Computed values

compound; symmetry; case; functional; valence band maximum below the vacuum level [eV]
Li₃As; No. 191; (11-20) surface plane, 11.3 Å film; DFT-PBEsol; 4.00
InGa2P2As; Imm2; (100) surface, 8.1 Å film; DFT-PBE; 5.13
BiSbSe₂Te; No. 160; sheet, 1 layer; PBE+D3(BJ); 5.56
Sb₂Se₂Te; No. 166; sheet, 3 layers; r2SCAN+D4; 5.36